1. a-InGaZnO4 (low density, 5.53 g/cc), O atom (bonded to 2 In, 1 Ga and 1 Zn; 3.58 Å from the defect) at interstitial H (charge -1; as a hydroxyl; nearest metals Zn at 2.4 Å, Ga at 2.5 Å, In at 2.5 Å, In at 2.8 Å and Ga at 3.2 Å): HSE06 on r²SCAN geometries (remark: such values missed their lab check; a learned potential made the glass; metals trap two of the electrons, and in HSE06 such forms are almost never as stable as charge +1; includes a lasting rearrangement of the glass; the sign means little, as η is near 1) ¹⁷O quadrupolar coupling constant C_Q -2.22 MHz